formula & symmetry & system & functional & remark & result & lab value \\
\hline
Zr2SiC & P63/mmc & - & RPA@r2SCAN & - & ΔE$_{f}$ -0.84 eV atom⁻¹ & - \\
Al$_{4}$In$_{2}$As$_{3}$P$_{3}$ & P3m1, trigonal & under biaxial strain of +1.5% in the (0001) plane, other dimensions fixed & revPBE0 & - & calculated band gap E$_{g}$ 2.36 eV & - \\
gold zinc tin sulfide (Au2ZnSnS4) & I-42m & - & HSE06 hybrid DFT & - & calculated band gap E$_{g}$ 0.32 eV & - \\
ZrSi$_{2}$ & P6$_{4}$22, hexagonal & - & PET-OMat-S (machine-learned potential) & - & ΔE$_{f}$ -0.51 eV atom⁻¹ & ZrSi2 (orthorhombic, Cmcm): formation enthalpy -159.5 kJ/mol \\
SnPtBa & P2$_{1}$3, cubic & - & LAK & doubtful: the average over energy may be far from the value at the Fermi level itself, and can even change the other way & DOS near E$_{F}$ (about ±0.4 eV) 0.288 states/eV per atom & - \\
L10-ordered GaMn & - & ε_[110] = +1%, uniaxial & PBEsol+DMFT & not the ground state & largest screened d-shell local moment in the paramagnetic phase 2.393 μB; largest instantaneous d-shell moment m$_{inst}$ 2.861 μB & - \\
W2TiS2Se4 & P3m1 & -1.2% uniaxial strain along [11-20] & r2SCAN+D3(BJ) & - & average transverse strain 0.211 % & - \\
OI2 & I41/amd & at 0.5 GPa & r2SCAN+D3(BJ) & doubtful & c lattice constant 9.048 angstrom; mean nearest-neighbour (NN) spacing 2.094 angstrom; mean distance between the I site and its first-shell neighbors 2.094 angstrom & - \\
Fe$_{3}$Pb$_{4}$O$_{8}$I & P4/mmm, tetragonal & 3 GPa & PBEsol+DMFT & - & largest screened d-shell local moment in the paramagnetic phase 4.672 μB; largest instantaneous d-shell moment m$_{inst}$ 4.703 μB & - \\
AuScTe2 & I-42d & - & vdW-DF3-opt1 & - & average volume per atom 32.6 Å³ per atom & - \\
Al$_{4}$GaN$_{2}$As$_{3}$ & I$\bar{4}$m2, tetragonal & - & HSE06 hybrid DFT & - & calculated band gap E$_{g}$ 1.83 eV & - \\
Mn$_{2}$Mg$_{2}$S$_{3}$Te & R3m, rhombohedral & - & PBEsol+SOC & - & maximum site-projected spin moment 4.323 μB; maximum absolute local orbital moment 0.009 μB & - \\
ZrHfSi$_{2}$ & P4/mmm, tetragonal & ε_[100] = +2%, uniaxial & r2SCAN meta-GGA & - & average volume per atom 19.5 Å³ per atom & - \\
TiMgCl$_{6}$ & R$\bar{3}$, rhombohedral & - & DFT (PBEsol) & - & average volume per atom 22.1 Å³ per atom & - \\
CrLiRb$_{2}$I$_{6}$ & P$\bar{3}$m1, trigonal & - & r2SCAN meta-GGA & - & maximum site-projected spin moment 3.199 μB & - \\
GeSi$_{5}$ & P$\bar{3}$m1, trigonal & ε_[0001] = -2%, uniaxial & GFN1-xTB (tight binding) & - & softest optical mode frequency at q = 0 (negative if unstable) 48.77 cm^-1 & - \\